Simulation summary

Formula  Space group  Case  Method  Remark  Result
scandium monogermanide  Cmcm  (001) in-plane biaxial strain of +1.6%  WC  -  DOS within ~0.2 eV of EF 0.515 states/eV per atom; average vF 4.366 10⁵ m/s
HfNbAsP  P63mc  on the lattice of HfZrAsP  LDA  -  DOS within ~0.2 eV of EF 0.491 states/eV per atom
Zn2GaAl2  P2/m  in the Mg2GaAl2 lattice  vdW-DF-cx  -  DOS within ~0.2 eV of EF 0.401 states/eV per atom
LuZrGe  P4/nmm  -  PBEsol  -  DOS within ~0.2 eV of EF 0.706 states/eV per atom; Voigt–Reuss–Hill shear modulus 47.35 GPa; E_Hill 121.4 GPa; elastic tensor component C11 130.1 GPa; elastic tensor component C12 82.33 GPa; elastic tensor component C13 52.15 GPa
PtAu2Zn3  P4/mmm  -  r2SCAN+rVV10  -  DOS within ~0.2 eV of EF 0.276 states/eV per atom
TiNb3B4  Cm  -  PBEsol  -  DOS within ~0.2 eV of EF 0.280 states/eV per atom
Au3GaBi2  I4/mmm  -  OFR2  -  DOS within ~0.2 eV of EF 0.425 states/eV per atom
Au2Zn  Cmc2_1  in the Au2Al lattice  r2SCAN  -  DOS within ~0.2 eV of EF 0.299 states/eV per atom; direction-averaged Drude plasma frequency 7.659 eV; ρ0λ averaged over transport directions 9.757 10⁻¹⁶ Ω m²
Si5C  P3m1  in the Ge5C lattice  HSE12s  -  DOS within ~0.2 eV of EF 0.025 states/eV per atom
Cu4AgIn  Cmmm  -  OFR2  -  DOS within ~0.2 eV of EF 0.312 states/eV per atom
LaAg4Al2  I4/mmm  -  r2SCAN+D3(BJ)-ATM+SOC  -  DOS within ~0.2 eV of EF 0.394 states/eV per atom
MnP-type tungsten monophosphide  -  uniaxially strained by +2% along [100], zero transverse strain  HSEsol  -  DOS within ~0.2 eV of EF 0.297 states/eV per atom
ScZr5  P-62m  -  LDA  -  DOS within ~0.2 eV of EF 0.774 states/eV per atom
V5Mo2  I4/mmm  -  TPSS  -  DOS within ~0.2 eV of EF 1.227 states/eV per atom
Fe2Pt3Ni  C2/m  -  HSE06  -  DOS within ~0.2 eV of EF 0.254 states/eV per atom; spin polarization P close to the Fermi level -31.73 %; maximum local spin moment 3.677 μB
Ba2Mg  I4/mmm  in the Ba2Al lattice  HSE06  -  DOS within ~0.2 eV of EF 0.997 states/eV per atom; average vF 4.109 10⁵ m/s
Al3BP3Sb  P3m1  at 6 GPa  LDA  -  DOS within ~0.2 eV of EF 0.167 states/eV per atom
TaMoVCrC2  P4mm  -  r2SCAN  -  DOS within ~0.2 eV of EF 0.500 states/eV per atom
CaIrRhO6  P312  on the lattice of BaIrRhO6  PBEsol+SOC  doubtful  DOS within ~0.2 eV of EF 0.790 states/eV per atom; maximum local spin moment 0.401 μB; max. abs. orbital moment on a single atom 0.043 μB
PdAu2In  P4/mmm  -  HSE06  -  DOS within ~0.2 eV of EF 0.380 states/eV per atom; average vF 8.082 10⁵ m/s; Voigt–Reuss–Hill shear modulus 25.17 GPa; E_Hill 71.15 GPa; elastic tensor component C11 158.1 GPa; elastic tensor component C12 135.7 GPa
YNbP2  R-3m  on the lattice of YHfP2  r2SCAN  -  DOS within ~0.2 eV of EF 0.399 states/eV per atom; average vF 4.286 10⁵ m/s; direction-averaged Drude plasma frequency 3.325 eV; in-plane Drude plasma frequency 3.533 eV; Drude plasma energy ħω_p along the c axis 2.867 eV; ρ0λ averaged over transport directions 20.73 10⁻¹⁶ Ω m²
LaNiSb2  P4/nmm  (110) in-plane biaxial strain of +0.5%  LDA  -  DOS within ~0.2 eV of EF 0.655 states/eV per atom
Ti3IrCo2  P4/mmm  -  LDA  -  DOS within ~0.2 eV of EF 1.184 states/eV per atom; maximum local spin moment 0.000 μB
MgAuSn  F-43m  in the MgCuSn lattice  LDA (VWN)  -  DOS within ~0.2 eV of EF 0.317 states/eV per atom; average vF 10.68 10⁵ m/s